CsRb3S2 (space group P-4m2) by PBEsol → minimum optical phonon frequency ω_min at the Γ point (imaginary modes negative) 43.75 1/cm, mean electronic dielectric constant ε∞ 3.368, directionally averaged long-wavelength refractive index 1.835
Hf2Mo (space group Cmcm) by MACE-MPA-0 (machine-learned potential) → minimum optical phonon frequency ω_min at the Γ point (imaginary modes negative) 71.88 1/cm
Pb3MgSnTe5 (space group R3m) by PET-OMAD-S (machine-learned potential) → minimum optical phonon frequency ω_min at the Γ point (imaginary modes negative) 32.15 1/cm
Au2Al2SeS3 (space group C2) by r2SCAN → minimum optical phonon frequency ω_min at the Γ point (imaginary modes negative) 37.73 1/cm
C6H4ClNO2 (space group P1) by rVV10 → minimum optical phonon frequency ω_min at the Γ point (imaginary modes negative) 67.97 1/cm
CGe5Si2 (space group Pmm2) by GFN1-xTB (tight binding) → minimum optical phonon frequency ω_min at the Γ point (imaginary modes negative) 63.03 1/cm
LaZn3Al (space group I4mm) by r2SCAN → minimum optical phonon frequency ω_min at the Γ point (imaginary modes negative) 69.48 1/cm
YLaO3 (space group R32) by r2SCAN → minimum optical phonon frequency ω_min at the Γ point (imaginary modes negative) 118.0 1/cm, directionally averaged lattice thermal conductivity κL at 300 K 5.394 W m-1 K-1, lattice contribution to the thermal conductivity normal to the c axis at 300 K 5.916 W m-1 K-1, κL,c(300 K) 4.351 W m-1 K-1, orientation-averaged phonon thermal conductivity at 300 K for isotopically pure material 5.395 W m-1 K-1